DFT results

1. Lu3O4I (P4/mmm): r2SCAN mass density 8.73 g/cm³, energy above the convex hull of competing phases 166 meV/atom, cohesive energy 6.54 eV/atom
2. VO (Pmmn): r²SCAN+U mass density 5.55 g/cm³ [measured: VO (Fm-3m): density = 5.758 g/cm³]